Q: What does WC give for a neutral Co interstitial in BaCoS2O8 [C2/m] (36-atom cell)?
A: The computed energy separation between the highest filled and lowest empty states is 0.000 eV.

Q: What does HSE06 hybrid DFT give for a substitutional potassium impurity at the strontium site (K$_\text{Sr}$) in antiperovskite Sr$_{3}$SnO (substituted fraction x = 1/21)?
A: The computed energy separation between the highest filled and lowest empty states is 0.000 eV.

Task: estimate the DFT (PBEsol) result for the neutral iodine self-interstitial (I$_\text{i}$) in Rb$_{2}$CoI$_{4}$ [P2$_{1}$/m, No. 11] (supercell of 28 atoms).
Answer: computed energy separation between the highest filled and lowest empty states 0.234 eV

Task: estimate the DFT-LDA result for In substituting for Hf (site 2 of 4) in Hf4SSeTe6 [Pm] (25% In).
Answer: computed energy separation between the highest filled and lowest empty states 0.000 eV

Task: estimate the r²SCAN-L result for Sn substituting for Ga (8-fold site) in Ti4VGa3 [I4/mmm] (1 in 12).
Answer: computed energy separation between the highest filled and lowest empty states 0.000 eV

Task: estimate the DFT (PBEsol) result for a neutral manganese vacancy defect (Vac$_\text{Mn}$) in Mn$_{3}$WO$_{6}$ [R$\bar{3}$, No. 148] (supercell of 40 atoms) (remark: not the ground state).
Answer: computed energy separation between the highest filled and lowest empty states 0.000 eV

Task: estimate the r2SCAN meta-GGA result for neutral antisite arsenic on the indium sublattice (As$_\text{In}$) (site 6 of 7) in In$_{7}$GaP$_{3}$As$_{5}$ [P1, No. 1] (supercell of 32 atoms).
Answer: computed energy separation between the highest filled and lowest empty states 0.055 eV

Q: What does SCAN+rVV10 give for C substituting for P (next to 1 Al and 3 Ga) in Ga2Al2NP3 [P3m1] (16.7% C)?
A: The computed energy separation between the highest filled and lowest empty states is 0.000 eV.